First-principles data

formula, symmetry, system, functional, result
Ti2ZnN, Cmcm, -, r2SCAN, "net transport spin polarization along the majority-spin direction 0.00 %; minimum plasma frequency over all directions 2.42 eV; maximum directional plasma frequency ωp,max 3.71 eV; electron mean free path–resistivity product λρ_0 17.4 10⁻¹⁶ Ω m²; resistivity times electron mean free path along the axis where the product is smallest 10.9 10⁻¹⁶ Ω m²; ρλ along the worst axis 30.7 10⁻¹⁶ Ω m²"
CaHf(BO3)2, R-3, -, "r2SCAN with independent particles and HSE06's gap, at 589 nm", birefringence at 589 nm (if below the direct band gap) 0.068; real part of the refractive index at 589 nm (provided the direct gap exceeds the photon energy) 1.77
monoclinic SnPtSc₂, No. 11, -, r2SCAN, ΔHf -1.0 eV per atom
MnAu2, I4/mmm, (112) surface, r2SCAN, surface energy σ 1.2 J/m^2
monoclinic Ir₂RuTe₆, No. 12, -, r2SCAN, net magnetic moment μ 0.0 μB per atom
rhombohedral Ag₆LiF₁₂, No. 148, -, HSE06, calculated band gap Eg 0.0 eV
orthorhombic Zn₄AuPt₂, No. 65, -, r2SCAN, "r.m.s. velocity on the Fermi surface 9.26 10⁵ m/s; ωp,a 3.97 eV; ωp,b 6.20 eV; plasma frequency ωp along c 7.04 eV"
monoclinic GaZnAgTe₃, No. 8, -, Boltzmann equation in r2SCAN+rVV10, wave-like tunneling fraction of the lattice thermal conductivity at 300 K from the Boltzmann transport equation with r2SCAN 2.00 %; anisotropy factor κ_lat(max)/κ_lat(min) at T = 300 K from the BTE with the r2SCAN meta-GGA 1.36; smallest eigenvalue of the κL tensor at 300 K (r2SCAN-BTE) 2.55 W/(m K); average phonon linewidth-to-frequency ratio at 300 K from the Boltzmann transport equation with r2SCAN 2.20 %; average lattice thermal conductivity at 300 K (r2SCAN+rVV10) 2.9 W/(m K)